Computed values

HSE06-D3(BJ)//r2SCAN+rVV10 with a ωB97M-V cluster correction run on Si(100)-(2×1):H with one H per dimer atom, etch step (*Si)2(*SiH)SiCl + H2O(g) → (*Si)2SiCl(OH) + *SiH2 (H2O breaking the Si-Si dimer bond), periodic slab with a lateral area of 1.18 nm² (remark: not checked against measurements) finished: adsorption energy before reaction (negative if bound) = -0.22 eV, reaction energy (from the separated reactants to the product) = -0.98 eV
ωB97M-V//r2SCAN+rVV10 run on α-cristobalite SiO2(101) with 4.9 single silanols per nm², reaction O-Hf(C5H5)(NMe2)2* + NH3 → O-Hf(C5H5)(NH2)(NMe2)* + HNMe2 (co-reactant's ligand exchange; following O-H* + HfCp(NMe2)3 → O-Hf(C5H5)(NMe2)2* + HNMe2; the grafted Hf is bonded to one O of the surface), 1.63 nm² cell (remark: not checked against measurements) finished: adsorption energy before reaction (negative if bound) = -0.67 eV, reaction energy (from the separated reactants to the separated products, at the best site found) = -0.05 eV